{"compound": "Co₃Mn₂S₂", "space_group": "R-3m", "method": "PBEsol", "magnetic moment per atom [Bohr magnetons per atom]": 1.05}
{"compound": "MgV₂O₄", "space_group": "I4₁/amd", "system": "-0.5% biaxial strain in the (001) plane", "method": "PBEsol", "magnetic moment per atom [Bohr magnetons per atom]": 0.00}
{"compound": "τ-Zr₂Co₂₁B₆", "method": "PBE", "magnetic moment per atom [Bohr magnetons per atom]": 0.69}
{"compound": "LaMn₂Si₂", "space_group": "I4/mmm", "method": "WC", "magnetic moment per atom [Bohr magnetons per atom]": 0.71, "experiment": "saturation moment per atom 0.616 μB (ThCr2Si2 type, powder, 4.2 K, at 20 kOe, Faraday method)"}
{"compound": "VSn₃S₇Se", "space_group": "P3m1", "method": "PBE", "magnetic moment per atom [Bohr magnetons per atom]": 0.09}
{"compound": "CrBr2", "space_group": "P42/mnm", "method": "r²SCAN", "magnetic moment per atom [Bohr magnetons per atom]": 1.33}
{"compound": "Sr₃ZrTiRuO₉", "space_group": "P3m1", "system": "-2.4% uniaxial strain along [0001], other dimensions held", "method": "r²SCAN", "magnetic moment per atom [Bohr magnetons per atom]": 0.13}
{"compound": "FeCo₂Pd", "space_group": "C2/m", "method": "PBEsol", "magnetic moment per atom [Bohr magnetons per atom]": 1.64}
{"compound": "Ba₂CuNi₂O₅", "space_group": "Cmmm", "method": "PBE+U", "magnetic moment per atom [Bohr magnetons per atom]": 0.00}
{"compound": "V₂RuFe", "space_group": "P4/mmm", "system": "+1.6% biaxial strain in the (100) plane, other dimensions held", "method": "PBE", "magnetic moment per atom [Bohr magnetons per atom]": 0.31}
{"compound": "Y3CrCu5", "space_group": "R-3", "method": "PBE", "magnetic moment per atom [Bohr magnetons per atom]": 0.41}
{"compound": "MnAu2Al", "space_group": "Fm-3m", "method": "r²SCAN", "magnetic moment per atom [Bohr magnetons per atom]": 1.02, "experiment": "saturation moment per atom 0.775 μB"}
{"compound": "MoO₂", "space_group": "I4₁/amd", "method": "SCAN", "magnetic moment per atom [Bohr magnetons per atom]": 0.67}
{"compound": "RbCa₂V₃O₁₀", "space_group": "P4/mmm", "method": "r²SCAN", "magnetic moment per atom [Bohr magnetons per atom]": 0.00}
{"compound": "KBiRu₂O₆", "space_group": "Imm2", "system": "-3% uniaxial strain along [001]", "method": "r²SCAN", "magnetic moment per atom [Bohr magnetons per atom]": 0.40}
{"compound": "LiV₂O₄", "space_group": "Fd-3m", "system": "started as Fd-3m", "method": "PBE", "magnetic moment per atom [Bohr magnetons per atom]": 0.41}